wurtzite Al0.67Sc0.33N carrying Be on the cation sublattice at 8.33% site occupancy and O on the anion sublattice at 8.33% site occupancy, stress-free, one quasi-random Al28Sc16Be4N44O4 cell, single domain
functional: r²SCAN+rVV10
remark: this method missed its lab check; uncertain, as one strain is very soft; functionals disagree widely
d33: 22.0 pm/V

Lu-doped wurtzite GaN with Lu on 4.17% of cation sites, stress-free, one quasi-random Ga46Lu2N48 cell, single domain
functional: HSE06
remark: the same calculation in r2SCAN+rVV10 missed its lab check
d33: 3.2 pm/V
d31: -1.6 pm/V
d15: -3.1 pm/V
d33,f with in-plane substrate clamping, along c: 2.32 pm/V

charge-compensated Al/Y co-doped polar orthorhombic ZrO2 (Pca2_1) with Al on 3.12% and Y on 3.12% of cation sites and vacancies on 1.56% of O sites, stress-free, one quasi-random Zr30AlYO63 cell, single domain, axis 1 the long one and 3 along the polarization as counted from fluorite
functional: r²SCAN
remark: not checked against measurements
d33: -2.0 pm/V
d31: -4.6 pm/V
d32: -2.5 pm/V
d15: -3.9 pm/V
d24: 10.5 pm/V
d33,f with in-plane substrate clamping, along c: -3.93 pm/V

charge-compensated Al/Ce co-doped polar orthorhombic Hf0.5Zr0.5O2 (Pca2_1) with Al on 12.5% and Ce on 6.25% of cation sites and vacancies on 3.12% of O sites, stress-free, one quasi-random Hf13Zr13Al4Ce2O62 cell, single domain, axis 1 the long one and 3 along the polarization as counted from fluorite
functional: HSE06
remark: not checked against measurements; the polar phase is strongly distorted; uncertain, as one strain is very soft
d33: -5.3 pm/V
d31: -13.4 pm/V
d32: -6.4 pm/V
d15: -10.0 pm/V
d24: 14.0 pm/V

polar orthorhombic (Pca21) ZrO2 with V on 12.5% of the cation sites and N on 6.25% of the anion sites, stress-free, one quasi-random Zr28V4O60N4 cell, single domain, axis 1 the long one and 3 along the polarization as counted from fluorite
functional: HSE06
remark: not checked against measurements; the polar phase is strongly distorted; a more distorted form of the stress-free polar phase is lower
d33: -3.1 pm/V
d31: -8.9 pm/V
d32: 0.7 pm/V
d15: -10.8 pm/V
d24: 10.4 pm/V
d33,f with in-plane substrate clamping, along c: -4.38 pm/V

O-doped wurtzite Al0.67Sc0.33N with O on 12.5% of anion sites and charge-compensating vacancies on 4.17% of cation sites, stress-free, one quasi-random Al30Sc16N42O6 cell, single domain
functional: r²SCAN+rVV10
remark: this method missed its lab check
d33: 23.1 pm/V
d31: -8.0 pm/V
d15: -2.3 pm/V
d33,f with in-plane substrate clamping, along c: 13.15 pm/V

scandium-doped wurtzite AlN (25% of cation sites) with dopants only in alternate basal planes, stress-free, Al36Sc12N48 cell, single domain
functional: LDA
d33: 13.8 pm/V
d31: -5.3 pm/V
d15: -3.6 pm/V
d33,f with in-plane substrate clamping, along c: 8.17 pm/V

Ca-Ge co-doped wurtzite GaN with 16.7% Ca and 16.7% Ge on the cation sites, stress-free, one quasi-random Ga32Ca8Ge8N48 cell, single domain
functional: HSE06
remark: the same calculation in r2SCAN+rVV10 missed its lab check
d33: 4.2 pm/V
d31: -2.1 pm/V
d15: -3.8 pm/V
d33,f with in-plane substrate clamping, along c: 2.74 pm/V

Sb-doped wurtzite GaN with Sb on 4.17% of cation sites, stress-free, one quasi-random Ga46Sb2N48 cell, single domain
functional: PBEsol
remark: the same calculation in r2SCAN+rVV10 missed its lab check; functionals disagree widely
d33: 0.8 pm/V
d33,f with in-plane substrate clamping, along c: 0.30 pm/V

wurtzite-phase Al0.67Sc0.33N in which phosphorus occupies 4.17% of the anion positions, stress-free, one quasi-random Al32Sc16P2N46 cell, single domain
functional: PBEsol
remark: the same calculation in r2SCAN+rVV10 missed its lab check
d33: 17.8 pm/V
d31: -6.5 pm/V
d15: -2.9 pm/V
d33,f with in-plane substrate clamping, along c: 10.56 pm/V

La-doped polar orthorhombic (Pca2_1) Hf0.5Zr0.5O2 with La on 6.25% of cation sites, compensating vacancies on 1.56% and uncompensated vacancies on 1.56% of the O sites, stress-free, one quasi-random Hf15Zr15La2O62 cell, single domain, axis 1 the long one and 3 along the polarization as counted from fluorite
functional: r²SCAN
remark: not checked against measurements
d33: -2.3 pm/V
d31: -3.6 pm/V
d32: -2.9 pm/V
d15: -4.4 pm/V
d24: 6.7 pm/V
d33,f with in-plane substrate clamping, along c: -4.29 pm/V

polar o-Hf0.5Zr0.5O2 with 3.12% of the cations replaced by C, stress-free, one quasi-random Zr16Hf15CO64 cell, single domain, axis 1 the long one and 3 along the polarization as counted from fluorite
functional: LDA
remark: not checked against measurements
d33: -2.2 pm/V
d31: -1.1 pm/V
d32: -2.2 pm/V
d15: -1.7 pm/V
d24: 7.3 pm/V
d33,f with in-plane substrate clamping, along c: -3.29 pm/V

Mg-V co-doped wurtzite AlN with 8.33% Mg and 4.17% V on the cation sites, stress-free, one quasi-random Al42Mg4V2N48 cell, single domain
functional: LDA
remark: the same calculation in r2SCAN+rVV10 missed its lab check
d33: 7.4 pm/V
d31: -3.0 pm/V
d15: -3.1 pm/V
d33,f with in-plane substrate clamping, along c: 5.30 pm/V

Ta/N co-substituted polar orthorhombic Hf0.5Zr0.5O2, Ta at 3.12% of the cation sublattice and N at 1.56% of the anion sublattice, stress-free, one quasi-random Zr16Hf15TaO63N cell, single domain, axis 1 the long one and 3 along the polarization as counted from fluorite
functional: r²SCAN
remark: not checked against measurements
d33: -1.5 pm/V
d31: -4.3 pm/V
d32: -2.3 pm/V
d15: -3.9 pm/V
d24: 7.8 pm/V
d33,f with in-plane substrate clamping, along c: -3.40 pm/V

wurtzite AlN with Zn on 6.25% of the cation sites and W on 2.08% of the cation sites, stress-free, one quasi-random Al44Zn3WN48 cell, single domain
functional: HSE06
remark: the same calculation in r2SCAN+rVV10 missed its lab check
d33: 5.9 pm/V
d31: -2.4 pm/V
d15: -2.6 pm/V
d33,f with in-plane substrate clamping, along c: 4.41 pm/V

polar orthorhombic (Pca21) HfO2 with Pr on 12.5% of the cation sites and compensating vacancies on 3.12% of the O sites, stress-free, one quasi-random Hf28Pr4O62 cell, single domain, axis 1 the long one and 3 along the polarization as counted from fluorite
functional: r²SCAN
remark: not checked against measurements; the polar phase is strongly distorted
d33: -0.7 pm/V
d31: -1.5 pm/V
d32: -1.1 pm/V
d15: 1.5 pm/V
d24: 8.8 pm/V
d33,f with in-plane substrate clamping, along c: -1.45 pm/V

polar orthorhombic (Pca21) HfO2 with Si on 6.25% of the cation sites, with the dopants filling adjacent cation planes in turn, normal to the polar phase's c axis, stress-free, Hf30Si2O64 cell, single domain, axis 1 the long one and 3 along the polarization as counted from fluorite
functional: PBEsol
remark: not checked against measurements; uncertain, as one strain is very soft
d33: -1.7 pm/V
d31: -5.2 pm/V
d32: -1.0 pm/V
d15: -6.3 pm/V
d24: 7.2 pm/V

Sr-Zr co-doped wurtzite AlN with 8.33% Sr and 8.33% Zr on the cation sites, stress-free, one quasi-random Al40Sr4Zr4N48 cell, single domain
functional: HSE06
remark: the same calculation in r2SCAN+rVV10 missed its lab check
d33: 7.6 pm/V
d31: -3.2 pm/V
d15: -4.0 pm/V
d33,f with in-plane substrate clamping, along c: 5.11 pm/V

Na-B co-doped wurtzite ZnO with 4.17% Na and 4.17% B on the cation sites, stress-free, one quasi-random Zn44Na2B2O48 cell, single domain
functional: HSE06
remark: the same calculation in r2SCAN+rVV10 missed its lab check
d33: 9.3 pm/V
d31: -4.5 pm/V
d15: -9.7 pm/V
d33,f with in-plane substrate clamping, along c: 5.05 pm/V

Gd,Nb-codoped polar orthorhombic HfO2 (Pca2₁) with 12.5% Gd and 12.5% Nb on the cation sites, stress-free, one quasi-random Hf24Gd4Nb4O64 cell, single domain, axis 1 the long one and 3 along the polarization as counted from fluorite
functional: HSE06
remark: not checked against measurements
d33: -3.2 pm/V
d31: -12.7 pm/V
d32: -1.9 pm/V
d15: -8.0 pm/V
d24: 7.8 pm/V
d33,f with in-plane substrate clamping, along c: -5.70 pm/V

indium-doped wurtzite AlN (16.7% of cation sites) with dopants only in alternate basal planes, stress-free, Al40In8N48 cell, single domain
functional: LDA
remark: the same calculation in r2SCAN+rVV10 missed its lab check
d33: 5.4 pm/V
d31: -2.5 pm/V
d15: -4.1 pm/V
d33,f with in-plane substrate clamping, along c: 3.91 pm/V

wurtzite Al0.83Sc0.17N with compensating vacancies on 4.17% of the cation sites and compensating vacancies on 4.17% of the N sites, stress-free, one quasi-random Al38Sc8N46 cell, single domain
functional: HSE06
d33: 16.4 pm/V
d31: -5.8 pm/V
d15: -2.6 pm/V
d33,f with in-plane substrate clamping, along c: 10.39 pm/V

polar o-HfO2 with 18.8% of the cations replaced by Ti, stress-free, one quasi-random Hf26Ti6O64 cell, single domain, axis 1 the long one and 3 along the polarization as counted from fluorite
functional: r²SCAN+rVV10
remark: not checked against measurements; uncertain, as one strain is very soft; functionals disagree widely
d33: -2.9 pm/V

Yb-doped wurtzite GaN with Yb on 8.33% of cation sites, stress-free, one quasi-random Ga44Yb4N48 cell, single domain
functional: HSE06
remark: the same calculation in r2SCAN+rVV10 missed its lab check
d33: 4.4 pm/V
d31: -2.0 pm/V
d15: -3.1 pm/V
d33,f with in-plane substrate clamping, along c: 3.13 pm/V